{"compound": "reaction Ni(tmeda)Cl2* → Ni(CH3N(CH3)CH2CHN(CH3)CH3)Cl2* + H* on Al/Ni-terminated NiAl(110) precovered with 11.0 H per nm²", "system": "1.64 nm² cell, tmeda: tetramethylethylenediamine", "method": "r²SCAN+rVV10//rev-vdW-DF2", "remark": "the same calculation in rev-vdW-DF2 missed its lab check on clean surfaces' barriers; the surface itself rearranges; may be bound too weakly, as this method favours another spin", "forward barrier Ea,fwd, referenced to the adsorbed reactant [eV]": 3.04, "transition-state energy referenced to the vapor-phase reactant [eV]": 1.44, "ΔETS relative to the clean surface (gas-phase reference for both) [eV]": 0.62}
{"compound": "reaction Si2H6* → 2 SiH3* on Ru/Si-terminated CsCl-type RuSi(110) precovered with 6.2 CO per nm²", "system": "cell cross-section 0.97 nm^2", "method": "rev-vdW-DF2", "remark": "this method missed its lab check on clean surfaces' barriers", "reverse barrier referenced to the products adsorbed separately [eV]": 2.13, "transition-state energy referenced to the vapor-phase reactant [eV]": -0.05, "ΔETS relative to the clean surface (gas-phase reference for both) [eV]": 1.85}
{"compound": "interfacial Ni in Mo(110)/bcc Ta(110) matched in a coincidence cell", "system": "one solute atom per 0.63 nm², with Ta strained 1.1% and 1.1% to fit a 9:8 surface-cell match at 19.5° rotation", "method": "r²SCAN", "remark": "not checked against measurements; an idealized interface, with no sites tried inside the Ta; an atom of the conductor has entered the other material", "impurity segregation energy from substitutional solution in bulk molybdenum, energetically most favourable site (negative if bound) [eV]": -1.29}
{"compound": "amorphous In-Ga oxide (In:Ga = 2:1)", "system": "H atom (neighbours In at 1.88 Å (which has 5 O), In at 2.07 Å (5 O); nearest O at 2.55 and 2.58 Å) at an O vacancy holding one H (charge -1; as H on metal; the missing O was bonded to 4 In; nearest metals In at 2.1 Å, In at 2.2 Å, In at 2.3 Å, In at 2.4 Å and Ga at 2.7 Å)", "method": "HSE06 on r²SCAN geometries", "remark": "such values missed their lab check, which had only other elements; a learned potential made the glass; it may ionize in a larger cell; metals trap two of the electrons, and in HSE06 such forms are almost never as stable as charge +1; the sign means little, as η is near 1", "quadrupolar coupling C_Q(²H) [MHz]": 0.033, "asymmetry ηQ of the quadrupole coupling tensor": 0.98}
{"compound": "low-density amorphous structure of InGaZnO4 at 5.53 grams per cubic centimetre", "system": "O atom (of a hydroxyl; neighbours Ga at 1.92 Å (which has 5 O), Zn at 2.09 Å (4 O), Zn at 2.13 Å (4 O); H at 0.979 Å; 0.98 Å from the defect) at interstitial H (charge +1; as a hydroxyl; nearest metals Zn at 2.4 Å, Zn at 2.4 Å, Zn at 2.4 Å, Ga at 2.4 Å and In at 2.7 Å)", "method": "LAK with a full core hole on r²SCAN geometries", "remark": "such values missed their lab check; a learned potential made the glass", "shift in the O K-edge absorption threshold with respect to the same atom without the defect [eV]": 1.79, "O K-edge absorption centroid shift relative to the same atom without the defect [eV]": 0.77}
{"compound": "alpha-gallium nitride", "system": "Mn–vacancy complex (Mn_{Ga}–V_{Ga}), charge -2, spin 3/2, about Cs symmetry, nucleus: Ga with 4 N at 1.94 to 1.96 Å, 3.21 Å from the atom with the most spin, mean of 2 alike", "method": "r²SCAN on HSE06 geometries", "remark": "may be spin-contaminated", "⁶⁹Ga quadrupole coupling constant [MHz]": 4.80, "Voronoi spin population of the atom [electrons]": 0.003}
{"compound": "amorphous oxide with a metal composition of In:Ga:Zn = 2:1:3", "system": "O atom (bonded to 1 In and 3 Zn at 1.97 to 2.14 Å), defect-free quenched configuration #6", "method": "r²SCAN", "remark": "such values missed their lab check; a learned potential made the glass", "C_Q(¹⁷O) [MHz]": 2.82, "asymmetry ηQ of the quadrupole coupling tensor": 0.55}
{"compound": "(0001) face of β-Si3N4 carrying 6.0 NH2 and 6.0 NH groups per nm², with 5.3 HCl per nm² added", "system": "one impact of a neutral 25 eV Ar atom, θ = 0°, aim point 0.1 Å from the topmost Si atom, impact parameters 1.22 Å to H at 4.1 Å above the top and 0.33 Å to H at 3.1 Å above the top, T = 0 K, at peak force on the projectile", "method": "r²SCAN molecular dynamics", "remark": "one trajectory, not a mean", "total force on the impinging particle [eV/Å]": 17.0, "nearest-neighbour projectile–H separation dNN [Å]": 1.65, "projectile depth coordinate measured from the host's highest atom (positive into the solid) [Å]": -4.41}
{"compound": "beta-Ga2O3", "space_group": "C2/m", "system": "Be on Ga's site next to S on O's site, charge +1, on the Ga site with 4 O at 1.84 to 1.87 Å and the O site with 3 Ga at 1.84 to 1.94 Å, atom: O with 1 S at 1.71 Å and 2 Ga at 1.93 to 2.12 Å, 1.7 Å from the defect", "method": "HSE06 ΔSCF on r²SCAN geometries", "remark": "such values missed their lab check", "O 1s binding energy shift with respect to the corresponding site in the pristine bulk [eV]": 2.09, "ΔEB(O 1s) relative to the perfect-crystal O site average [eV]": 1.86}
{"compound": "hexagonal La2O3", "space_group": "P-3m1", "system": "N on O's site next to interstitial H, charge +1, spin 1/2, on the O site with 6 La at a mean 2.73 Å, about C1 symmetry", "method": "r²SCAN on HSE06 geometries", "remark": "this charge is never the stable one", "total spin population on the H atoms [electrons]": 0.05, "total spin population on the La atoms [electrons]": 0.02, "total spin population on the N atoms [electrons]": 0.75, "total spin population on the O atoms [electrons]": 0.17}
{"compound": "H-transfer step from adsorbed CCCHO to the Rh(100) surface, CCCHO* → CCCO* + H*", "method": "RPBE//rev-vdW-DF2", "forward barrier Ea,fwd, referenced to the adsorbed reactant [eV]": 0.71}
{"compound": "bare Al(111)", "system": "Cl atom (in Cl3Si; bonded to Si; one of 3 alike) of the adsorbed product of the step SiCl4 → SiCl3* + Cl*, coverage 0.91 per nm²", "method": "RPBE ΔSCF on r²SCAN+rVV10 geometries", "remark": "its lab check passed, but had no case like this; the product may have lower forms", "Cl 2p3/2 core-level binding energy relative to EF (calibrated against one experimental peak) [eV]": 199.24}